formula; case; theory; remark; initial-state part of the Ga 2p3/2 shift (relative to Ga bonded to 3 C in gaseous GaEt3, after adding the adsorbate-free surface's work function) [eV]
TiN(111) with a complete O monolayer at the would-be N positions and 1/3 ML of H bound to O; Ga atom (bonded to 3 C, and to O of the surface) of intact adsorbed GaEt3, coverage = 1.08/nm2; r2SCAN ΔSCF on r2SCAN+rVV10 geometries; "not checked against measurements; an idealized termination"; -1.12